Computed values

The reaction O-AlH2(NEtMe2)* + NH3 → O-AlH(NH2)(NEtMe2)* + H2 (co-reactant's ligand exchange; following O-H* + AlH3(NEtMe2) → O-AlH2(NEtMe2)* + H2; the grafted Al is bonded to one O of the surface) on (101) surface of α-cristobalite SiO2 with 4.9 Q³ silanols per nm² (in-plane supercell area of 1.63 nm²) was studied in HSE06-D3(BJ)//r2SCAN+rVV10 (remark: not checked against measurements), where its adsorption energy before reaction (negative if bound) equals -0.69 eV, its reaction energy (from the separated reactants to the separated products) equals -0.77 eV, its reaction energy (from the separated reactants to the separated products, at the best site found) equals -0.86 eV, its reaction energy (from the separated reactants to the adsorbed products, before desorption) equals -0.86 eV and its desorption energy of the gaseous product equals 0.09 eV.
Within HSE06-D3(BJ)//r2SCAN+rVV10, the reaction O-ZrCl3* + H2O → O-ZrCl2(OH)* + HCl (co-reactant's ligand exchange; following O-H* + ZrCl4 → O-ZrCl3* + HCl; the grafted Zr is bonded to one O and two OH of the surface) on α-Al2O3(0001) bearing 15.3 bridging OH per nm² (hydroxylated) (in-plane supercell area of 1.37 nm²) (remark: not checked against measurements) is found to have an adsorption energy before reaction (negative if bound) of -0.74 eV, a reaction energy (from the separated reactants to the separated products) of 0.47 eV, a reaction energy (from the separated reactants to the adsorbed products, before desorption) of -0.10 eV and a desorption energy of the gaseous product of 0.57 eV.
The etch step (*Ge)2(*GeH)Ge(SH) + HF(g) → (*Ge)2(*GeH)GeF + H2S(g) (HF replacing SH) on (SH + H)/Ge(100)-(2×1) (one pair on each dimer, every SH on the same side of the row) (at the Ge coordinated before reaction to one S (2.27 Å) and three Ge (2.45, 2.46, 2.51 Å), the 2.27 Å bond breaking, 1.28 nm² cell) was studied in r2SCAN+rVV10 (remark: not checked against measurements), where its adsorption energy before reaction (negative if bound) equals -0.51 eV, its reaction energy (from the separated reactants to the separated products) equals 0.14 eV, its reaction energy (from the separated reactants to the adsorbed products, before desorption) equals -0.14 eV and its desorption energy of the gaseous product equals 0.28 eV.
The reaction H2O(g) → OH* + H* (dissociative adsorption; OH goes to the Ga atom and H to the Sb atom) at two bonded surface atoms (bare Ga and bare Sb) on clean GaSb (110) (A = 1.58 nm² per surface cell) was studied in RPBE//r2SCAN+rVV10 (remark: not checked against measurements), where its adsorption energy before reaction (negative if bound) equals -0.34 eV and its reaction energy (from the separated reactants to the product) equals 0.44 eV.
Within rev-vdW-DF2//r2SCAN+rVV10, the reaction O-SnBr3* + H2O → O-SnBr2(OH)* + HBr (co-reactant's ligand exchange; following O-H* + SnBr4 → O-SnBr3* + HBr; the grafted Sn is bonded to one O and one OH of the surface) on hydroxylated bixbyite In2O3(111), with 3.4 bridging OH per nm² (1.78 nm² cell) (remark: not checked against measurements) is found to have an adsorption energy before reaction (negative if bound) of -0.94 eV, a reaction energy (from the separated reactants to the separated products) of 0.67 eV, a reaction energy (from the separated reactants to the adsorbed products, before desorption) of 0.41 eV and a desorption energy of the gaseous product of 0.27 eV.
The reaction SnH4(g) → SnH3* + H* (dissociative adsorption) at two top atoms that face each other across a trough (bare Si and bare Si) on H-terminated Si(110) except at the reaction site (A = 1.25 nm² per surface cell) was studied in rev-vdW-DF2//r2SCAN+rVV10 (remark: not checked against measurements), where its adsorption energy before reaction (negative if bound) equals -0.21 eV and its reaction energy (from the separated reactants to the product) equals -2.66 eV.
The reaction H2O(g) → OH* + H* (dissociative adsorption; OH goes to the Ge atom and H to the Sn atom) at the two atoms of one dimer (bare Ge and bare Sn) on clean Ge(001)-2×1 (2.56 nm² cell) was studied in r2SCAN+rVV10 (remark: not checked against measurements), where its adsorption energy before reaction (negative if bound) equals -0.68 eV and its reaction energy (from the separated reactants to the product) equals -0.87 eV.
Within r2SCAN+rVV10, the ligand transfer F* + AlCl3 → Cl* + AlFCl2, which hands Cl to a top Li atom (originally bonded to 5 F) on LiF(100) surface (surface area of 1.18 nm² per cell) (remark: not checked against measurements) is found to have an adsorption energy before reaction (negative if bound) of -1.88 eV, a reaction energy (from the separated reactants to the separated products) of 0.06 eV, a reaction energy (from the separated reactants to the adsorbed products, before desorption) of -1.78 eV and a desorption energy of the gaseous product of 1.84 eV.
The etch step (*N)2Si(OH)2 + H2O(g) → (*N)Si(OH)3 + *NH (H2O breaking the Si-N back bond; once the site has reacted with 1 H2O; the site also has a dative bond to *NH2) on β-Si3N4(0001) surface with 6.0 OH groups and 6.0 NH groups per nm² (simulation cell of 1.50 nm²) was studied in RPBE//r2SCAN+rVV10 (remark: not checked against measurements; the surface is metastable, as it has a lower form), where its adsorption energy before reaction (negative if bound) equals -0.48 eV.
Within RPBE//r2SCAN+rVV10, the etch step (*Ge)2(*GeH)Si(OH) + H2O(g) → (*Ge)(*GeH)Si(OH)2 + *GeH (H2O breaking the Si-Ge back bond) on Si0.5Ge0.5(100) with Si–OH and Ge–H on every dimer, alternating between the two sides of the row (site: Si, initial bonds: O 1.66 Å, Ge 2.38 Å, Ge 2.39 Å, Ge 2.46 Å, bond broken: 2.39 Å, cell area: 1.22 nm²) (remark: not checked against measurements; one random arrangement of the alloy) is found to have an adsorption energy before reaction (negative if bound) of -0.20 eV, a reaction energy (from the separated reactants to the product) of 0.10 eV and a reaction energy (from the separated reactants to the product, at the best site found) of 0.05 eV.
Within rev-vdW-DF2//r2SCAN+rVV10, the etch step *InF + F2(g) → *InF-F + F (on 1 P), where F is shared with In (F2 splitting its F-F bond; once the site has reacted with 1 F2) on adsorbate-free InP(110) (surface area of 1.47 nm² per cell) (remark: not checked against measurements) is found to have an adsorption energy before reaction (negative if bound) of -0.22 eV and a reaction energy (from the separated reactants to the product) of -5.71 eV.
The reaction O-H* + Ni(iPr-amd)2 → O-Ni(iPr-amd)* + HiPr-amd (first ligand exchange; iPr-amd = N,N'-diisopropylacetamidinato) on hydroxylated monoclinic HfO2(-111), with 2.3 terminal OH and 2.3 bridging OH per nm² (1.31 nm² cell) was studied in rev-vdW-DF2//r2SCAN+rVV10 (remark: not checked against measurements; crowded by its periodic images), where its adsorption energy before reaction (negative if bound) equals -1.32 eV.